First-principles data

compound	case	theory	remark	result
SiO<sub>2</sub> (amorphous, Si:OH = 6:1, model formula Si<sub>36</sub>O<sub>75</sub>H<sub>6</sub>)	reaction Si-O + NH3 → Si-NH2 + H-O of one molecule with one Si-O bond, a single 1.62 Å bond, picked for its low product energy, between the attacked Si (bound to 4 O) and the leaving O (bound to 2 Si, bond angle 152°)	PBE0-D3(BJ) on r2SCAN+rVV10 geometries	the glass is a bond-switching model	computed Γ-point band gap of the cell before the molecule is introduced 8.32 eV; computed band gap E<sub>g</sub> of the simulation cell (Γ point, pre-reactive complex) 7.52 eV; computed E<sub>g</sub> (Γ point, TS) 7.07 eV; computed HOMO–LUMO gap of the product cell at Γ 7.79 eV
*CHNH → *CH + *NH on the Al-terminated (100) facet of RuAl	-	optB88-vdW//rev-vdW-DF2	the same calculation in rev-vdW-DF2 missed its lab check	E<sub>TS</sub> − E<sub>IS</sub>, with the adsorbed reactant as initial state 1.28 eV
w-AlN	V<sub>Al</sub>–H<sub>i</sub>, charge 0, spin 1, about Cs symmetry, nucleus: Al with 4 N at 1.87 to 1.89 Å, 1.87 Å from the atom with the most spin, mean of 2 alike, the higher in isotropic coupling's size of 2 such	r2SCAN on HSE06 geometries	-	quadrupole coupling constant C<sub>Q</sub>(²⁷Al) 2.47 MHz; spin density integrated over the atom's Voronoi cell -0.002 electrons
(111)-oriented SrTiO<sub>3</sub>/SrSnO<sub>3</sub> perovskite superlattice	cation planes per layer: 1/1, cell: stress-free, space group: P21/c, axes: pseudocubic a ≤ b ≤ c, T: 0 K, single domain, constant strain	r2SCAN+rVV10 with PBEsol's Born charges and ε∞	this method missed its lab check; omits the quantum motion that keeps real SrTiO3 non-polar	minimum principal static relative permittivity 25.1; middle eigenvalue of the static dielectric tensor 28.5; ε<sub>static</sub> (largest eigenvalue) 31.8
amorphous InGaZnO4 (cooled at 3 K/ps)	O atom (bonded to 2 In and 1 Ga; 2.66 Å from the defect) at an O vacancy holding one H (charge -1; as H on metal; the missing O was bonded to 1 In and 2 Ga; nearest metals Ga at 1.6 Å, In at 1.6 Å, Ga at 2.2 Å, In at 3.1 Å and Ga at 3.6 Å)	HSE06 on r2SCAN geometries	such values missed their lab check; a learned potential made the glass; metals trap two of the electrons, and in HSE06 such forms are almost never as stable as charge +1	¹⁷O quadrupolar coupling constant C_Q 4.12 MHz
the reaction Al(C2H5)2Cl* → Al(C2H5)2* + Cl* on Al/Ir-terminated IrAl(110)	-	optB88-vdW//rev-vdW-DF2	this method puts whole depositions too far uphill	surface reaction energy ΔE, each adsorbate in its own cell 0.29 eV
corundum (Al<sub>2</sub>O<sub>3</sub>)	Mg<sub>Al</sub>	DD-RSH-CAM	a lower state may be missing; a further charge may be stable; this method missed its lab check	maximum stable charge state 3 e; minimum stable charge state -1 e
hydroxylated (-111) surface of monoclinic HfO<sub>2</sub> (2.3 μ1-OH and 2.3 bridging OH per nm²) with 1.5 HF per nm² adsorbed	reaction HF(g) → HF(surface, split or whole), A = 1.31 nm² per surface cell	r2SCAN+rVV10	not checked against measurements	average reaction energy from zero to this coverage -1.92 eV; average reaction energy from 0.8 per nm² to this coverage -1.81 eV